compound & symmetry & system & method & remark & result \\
\hline
NbMo2Ge2Si4 & Fmm2 & - & PET-OMAD-S (machine-learned potential) & - & GH 132.0 GPa; Hill-averaged Young's modulus 317.2 GPa; Poisson's ratio (Hill) 0.202; longitudinal sound velocity vl (polycrystalline) 7.068 km s⁻¹; speed of sound (shear waves, polycrystal) 4.321 km s⁻¹; elastic-constant Debye temperature TD 587.2 K \\
ZrPt2In & Pm-3m & - & PET-OMAD-S (machine-learned potential) & - & GH 30.89 GPa; Hill-averaged Young's modulus 85.99 GPa; frequency of the highest optical mode at Γ in the computed cell 237.4 cm-1; energy per atom referenced to the Fm-3m atomic arrangement 35.81 meV per atom; Poisson's ratio (Hill) 0.392; longitudinal sound velocity vl (polycrystalline) 3.570 km s⁻¹ \\
GdNiO2 & P4/mmm & - & MACE-MPA-0 (machine-learned potential) & - & GH 81.20 GPa; Hill-averaged Young's modulus 208.3 GPa; single-crystal elastic constant C11 322.4 GPa; single-crystal elastic constant C12 127.0 GPa; single-crystal elastic constant C13 70.23 GPa; single-crystal elastic constant C33 275.2 GPa \\
Fe3CoPd4 & P4/mmm & - & EAM (force field) & - & GH 57.16 GPa; Hill-averaged Young's modulus 155.0 GPa; single-crystal elastic constant C11 274.4 GPa; single-crystal elastic constant C12 109.1 GPa; single-crystal elastic constant C13 160.3 GPa; single-crystal elastic constant C33 205.8 GPa \\
TiCo3Ni2 & Amm2 & - & PET-OMat-S (machine-learned potential) & - & GH 65.80 GPa; Hill-averaged Young's modulus 175.5 GPa; Poisson's ratio (Hill) 0.334; longitudinal sound velocity vl (polycrystalline) 5.648 km s⁻¹; speed of sound (shear waves, polycrystal) 2.821 km s⁻¹; elastic-constant Debye temperature TD 418.1 K \\
CeRhNiSnSb & P4/nmm & - & PET-OMat-S (machine-learned potential) & - & GH 36.43 GPa; Hill-averaged Young's modulus 97.52 GPa; single-crystal elastic constant C11 142.5 GPa; single-crystal elastic constant C12 56.79 GPa; single-crystal elastic constant C13 94.07 GPa; single-crystal elastic constant C33 142.4 GPa \\
Cd4Be3S6Se & R3m & - & PET-OMat-S+D3(BJ) (machine-learned potential) & - & GH 22.53 GPa; Hill-averaged Young's modulus 60.58 GPa; single-crystal elastic constant C11 86.32 GPa; single-crystal elastic constant C12 43.35 GPa; single-crystal elastic constant C13 47.26 GPa; single-crystal elastic constant C33 157.9 GPa \\
Fe3CoPtNi7 & Pmmm & - & MACE-MPA-0 (machine-learned potential) & - & GH 100.7 GPa; Hill-averaged Young's modulus 260.3 GPa; Poisson's ratio (Hill) 0.293; longitudinal sound velocity vl (polycrystalline) 5.903 km s⁻¹; speed of sound (shear waves, polycrystal) 3.193 km s⁻¹; elastic-constant Debye temperature TD 467.8 K \\
HgScAlSe2Te2 & C2 & - & MACE-MPA-0+D3(BJ) (machine-learned potential) & - & GH 12.26 GPa; Hill-averaged Young's modulus 32.06 GPa; Poisson's ratio (Hill) 0.307; longitudinal sound velocity vl (polycrystalline) 2.857 km s⁻¹; speed of sound (shear waves, polycrystal) 1.507 km s⁻¹; elastic-constant Debye temperature TD 161.2 K \\
Cr2FeGaN & P4/mmm & - & MACE-MPA-0 (machine-learned potential) & - & GH 77.97 GPa; Hill-averaged Young's modulus 201.1 GPa; single-crystal elastic constant C11 286.0 GPa; single-crystal elastic constant C12 71.57 GPa; single-crystal elastic constant C13 108.5 GPa; single-crystal elastic constant C33 285.9 GPa \\
lanthanum oxide (La2O3) & P-3m1 & in the Pu2O3 lattice & r²SCAN & - & GH 62.86 GPa; Hill-averaged Young's modulus 169.4 GPa; single-crystal elastic constant C11 306.4 GPa; single-crystal elastic constant C12 198.4 GPa; single-crystal elastic constant C13 148.3 GPa \\
TaMo & Fd-3m & in the WMo lattice & EAM (force field) & - & GH 103.1 GPa; Hill-averaged Young's modulus 275.0 GPa; single-crystal elastic constant C11 389.5 GPa; single-crystal elastic constant C12 218.2 GPa; single-crystal elastic constant C44 116.7 GPa; Poisson's ratio (Hill) 0.334 \\
FePt4Zn & P4/mmm & - & PET-OMat-S (machine-learned potential) & - & GH 67.92 GPa; Hill-averaged Young's modulus 181.9 GPa; single-crystal elastic constant C11 322.7 GPa; single-crystal elastic constant C12 91.20 GPa; single-crystal elastic constant C13 154.9 GPa; single-crystal elastic constant C33 250.2 GPa \\
ScPdGa & Pnma & - & SevenNet-l3i5 (machine-learned potential) & - & GH 12.43 GPa; Hill-averaged Young's modulus 35.85 GPa; Poisson's ratio (Hill) 0.442; longitudinal sound velocity vl (polycrystalline) 4.163 km s⁻¹; speed of sound (shear waves, polycrystal) 1.341 km s⁻¹; elastic-constant Debye temperature TD 174.4 K \\
Mo2NbW5 & Cmmm & - & PET-MAD-S 1.6 (machine-learned potential) & - & GH 97.78 GPa; Hill-averaged Young's modulus 253.3 GPa; Poisson's ratio (Hill) 0.295; longitudinal sound velocity vl (polycrystalline) 4.663 km s⁻¹; speed of sound (shear waves, polycrystal) 2.513 km s⁻¹; elastic-constant Debye temperature TD 330.5 K \\
Pb2SnZnTe4 & P4/mmm & - & PET-MAD-S 1.6 (machine-learned potential) & - & GH 20.94 GPa; Hill-averaged Young's modulus 53.52 GPa; single-crystal elastic constant C11 66.39 GPa; single-crystal elastic constant C12 38.57 GPa; single-crystal elastic constant C13 12.86 GPa; single-crystal elastic constant C33 100.5 GPa \\
Fe2PdPt6 & C2/m & - & EAM (force field) & - & GH 73.21 GPa; Hill-averaged Young's modulus 201.7 GPa; Poisson's ratio (Hill) 0.377; longitudinal sound velocity vl (polycrystalline) 4.505 km s⁻¹; speed of sound (shear waves, polycrystal) 2.000 km s⁻¹; elastic-constant Debye temperature TD 278.8 K \\
In2Si2S5O & Cm & - & SevenNet-l3i5 (machine-learned potential) & - & GH 24.67 GPa; Hill-averaged Young's modulus 63.40 GPa; Poisson's ratio (Hill) 0.285; longitudinal sound velocity vl (polycrystalline) 4.735 km s⁻¹; speed of sound (shear waves, polycrystal) 2.596 km s⁻¹; elastic-constant Debye temperature TD 312.5 K \\
Ti2ZnRh5 & I4/mmm & - & PET-OMAD-S (machine-learned potential) & - & GH 107.4 GPa; Hill-averaged Young's modulus 276.1 GPa; single-crystal elastic constant C11 381.2 GPa; single-crystal elastic constant C12 76.51 GPa; single-crystal elastic constant C13 178.0 GPa; single-crystal elastic constant C33 303.4 GPa \\
V3C & Pnma & - & PET-OMAD-S (machine-learned potential) & doubtful: it relaxed to a cell whose proportions differ from the given one's by over 8% & GH 105.3 GPa; Hill-averaged Young's modulus 276.1 GPa; structural energy difference relative to the Cmcm form 7.98 meV per atom; Poisson's ratio (Hill) 0.312; longitudinal sound velocity vl (polycrystalline) 7.684 km s⁻¹; speed of sound (shear waves, polycrystal) 4.020 km s⁻¹ \\
Ca4PSe2Cl & I4/mmm & - & r²SCAN & - & GH 32.71 GPa; Hill-averaged Young's modulus 79.80 GPa; single-crystal elastic constant C11 116.1 GPa; single-crystal elastic constant C12 19.94 GPa; single-crystal elastic constant C13 20.08 GPa \\
WMoAs2Br2 & P3m1 & - & PET-MAD-S 1.6+D3(BJ) (machine-learned potential) & - & GH 26.42 GPa; Hill-averaged Young's modulus 67.80 GPa; single-crystal elastic constant C11 166.2 GPa; single-crystal elastic constant C12 51.64 GPa; single-crystal elastic constant C13 17.61 GPa; single-crystal elastic constant C33 51.48 GPa \\
ScBi3Sb2S9 & P3m1 & - & MACE-MPA-0+D3(BJ) (machine-learned potential) & - & GH 16.72 GPa; Hill-averaged Young's modulus 43.45 GPa; single-crystal elastic constant C11 77.81 GPa; single-crystal elastic constant C12 30.23 GPa; single-crystal elastic constant C13 21.61 GPa; single-crystal elastic constant C33 41.44 GPa \\
TaNb3N4 & Cm & - & MACE-MPA-0 (machine-learned potential) & - & GH 156.6 GPa; Hill-averaged Young's modulus 409.1 GPa; Poisson's ratio (Hill) 0.306; longitudinal sound velocity vl (polycrystalline) 7.577 km s⁻¹; speed of sound (shear waves, polycrystal) 4.008 km s⁻¹; elastic-constant Debye temperature TD 600.2 K \\
Mn7Co & R-3m & - & MEAM (force field) & - & GH 36.59 GPa; Hill-averaged Young's modulus 101.3 GPa; single-crystal elastic constant C11 233.4 GPa; single-crystal elastic constant C12 115.0 GPa; single-crystal elastic constant C13 89.97 GPa; single-crystal elastic constant C33 257.2 GPa \\
Sc2Co2Zn & Immm & - & PET-OMat-S (machine-learned potential) & - & GH 37.60 GPa; Hill-averaged Young's modulus 101.4 GPa; Poisson's ratio (Hill) 0.348; longitudinal sound velocity vl (polycrystalline) 5.295 km s⁻¹; speed of sound (shear waves, polycrystal) 2.556 km s⁻¹; elastic-constant Debye temperature TD 341.1 K \\
LaAlH6 & R-3m & - & r²SCAN & - & GH 27.63 GPa; Hill-averaged Young's modulus 72.07 GPa; single-crystal elastic constant C11 153.3 GPa; single-crystal elastic constant C12 28.81 GPa; single-crystal elastic constant C13 27.52 GPa; single-crystal elastic constant C33 93.05 GPa \\
Nb2Co4AlGa & I-4m2 & - & PET-OMat-S (machine-learned potential) & - & GH 68.22 GPa; Hill-averaged Young's modulus 182.1 GPa; frequency of the highest optical mode at Γ in the computed cell 343.3 cm-1; energy relative to the P4/mmm ordering with 100% unlike pairs 115.2 meV per atom; Poisson's ratio (Hill) 0.335; longitudinal sound velocity vl (polycrystalline) 5.792 km s⁻¹ \\
FeRh2Al3 & P4/mmm & - & GGA-PBEsol & - & GH 122.9 GPa; Hill-averaged Young's modulus 308.1 GPa; single-crystal elastic constant C11 356.5 GPa; single-crystal elastic constant C12 131.5 GPa; single-crystal elastic constant C13 134.4 GPa; single-crystal elastic constant C33 358.2 GPa \\
Pb2Sn4MgCdTe8 & Fmmm & - & PET-MAD-S 1.6 (machine-learned potential) & - & GH 12.41 GPa; Hill-averaged Young's modulus 33.77 GPa; Poisson's ratio (Hill) 0.361; longitudinal sound velocity vl (polycrystalline) 2.920 km s⁻¹; speed of sound (shear waves, polycrystal) 1.364 km s⁻¹; elastic-constant Debye temperature TD 144.2 K \\
Rb2AuCuSe2 & C2/m & - & r²SCAN & - & GH 7.34 GPa; Hill-averaged Young's modulus 19.27 GPa; Poisson's ratio (Hill) 0.314; longitudinal sound velocity vl (polycrystalline) 2.386 km s⁻¹; speed of sound (shear waves, polycrystal) 1.243 km s⁻¹ \\
ordered PbS0.25Se0.75 & Cmmm & - & PET-OMat-S (machine-learned potential) & - & GH 23.53 GPa; Hill-averaged Young's modulus 60.39 GPa; Poisson's ratio (Hill) 0.283; longitudinal sound velocity vl (polycrystalline) 3.161 km s⁻¹; speed of sound (shear waves, polycrystal) 1.739 km s⁻¹; elastic-constant Debye temperature TD 187.2 K \\